Zn3SSeTe (P3m1), (11-20) surface, 6.0 Å film by PBEsol => surface energy 0.37 J/m^2
NiAs-type NiTe (P63/mmc), (10-10) surface, 13.8 Å film by WC => surface energy 0.80 J/m^2
ordered Sn0.25Si0.75C (P3m1), (11-20)-oriented surface, 4.8 Å thick layer by PBEsol => surface energy 2.45 J/m^2
costibite CoSbS (Pmn21), (010)-oriented surface, 9.6 Å thick layer by PBE => surface energy 1.16 J/m^2
SiO2 (C2221), (110) surface, 13.0 Å film by PBEsol => surface energy 1.84 J/m^2 [experimental value: SiO2 (phase not stated): mean surface energy 0.287 J/m²]
TlSbPBr (R3m), (11-20) surface, 7.9 Å film by PBEsol => surface energy 0.22 J/m^2
MnFe (P4/mmm), (110) surface, 6.9 Å film by BLYP (remark: doubtful: it includes the strain energy of another functional's geometry) => surface energy 2.56 J/m^2
Pt2Al3 intermetallic (P-3m1), (10-10)-oriented surface, 3.6 Å thick layer by LDA (remark: doubtful: it includes the strain energy of another functional's geometry) => surface energy 2.39 J/m^2
Na3I2Br (P-6m2), (11-20)-oriented surface, 6.5 Å thick layer by PET-OMat-S (machine-learned potential) => surface energy 0.17 J/m^2
GaPO4 (I-4), (100)-oriented surface, 4.9 Å thick layer by MACE-MPA-0 (machine-learned potential) => surface energy 0.81 J/m^2
CrMnSe2 (chromium manganese selenide) (P-3m1), (10-10)-oriented surface, 6.6 Å thick layer by PET-OMat-S (machine-learned potential) (remark: not the ground state) => surface energy 0.39 J/m^2
Cs2NaScF6 (cesium sodium scandium fluoride) (Fm-3m), (110)-oriented surface, 9.1 Å thick layer by rSCAN (remark: doubtful: it includes the strain energy of another functional's geometry) => surface energy 0.43 J/m^2
CoNiGeSi (P21/m), (001)-oriented surface, 17.5 Å thick layer by LDA (remark: doubtful: it includes the strain energy of another functional's geometry) => surface energy 2.05 J/m^2
ordered Ga0.5Al0.5N (Pmc21), (010)-oriented surface, 11.0 Å thick layer by PBE => surface energy 1.63 J/m^2
Sn5SSe4 (R-3m), (11-20) surface, 6.3 Å film by PBE (remark: doubtful: it includes the strain energy of another functional's geometry) => surface energy 0.41 J/m^2
L10 PtZn, (110)-oriented surface, 8.1 Å thick layer by LDA (remark: doubtful: it includes the strain energy of another functional's geometry) => surface energy 2.35 J/m^2
tiemannite (HgSe), (110)-oriented surface, 4.4 Å thick layer by RPBE (remark: doubtful: it includes the strain energy of another functional's geometry) => surface energy 0.07 J/m^2
ordered Cd0.5Zn0.5Se0.5Te0.5 (P3m1), (11-20)-oriented surface, 8.5 Å thick layer by SevenNet-l3i5 (machine-learned potential) => surface energy 0.09 J/m^2
Al2Cu intermetallic (P-3m1), (10-10)-oriented surface, 9.8 Å thick layer by PET-OMat-S (machine-learned potential) => surface energy 1.01 J/m^2
Al2In2BP5 (Cm), (010)-oriented surface, 3.8 Å thick layer by r2SCAN => surface energy 0.59 J/m^2
AlN (F-43m), (110) surface, 6.2 Å film by LAK (remark: doubtful: it includes the strain energy of another functional's geometry) => surface energy 2.46 J/m^2
D024 HfPd3 (P63/mmc), (0001) surface, 20.9 Å film by PBEsol (remark: doubtful: it includes the strain energy of another functional's geometry) => surface energy 1.83 J/m^2
ZrRuNiSi2 (zirconium ruthenium nickel silicide) (I-4m2), (100)-oriented surface, 5.8 Å thick layer by SevenNet-0 (machine-learned potential) => surface energy 1.73 J/m^2
Li2HOI (Pnma), (001)-oriented surface, 9.9 Å thick layer by r2SCAN (remark: doubtful: it includes the strain energy of another functional's geometry) => surface energy 0.23 J/m^2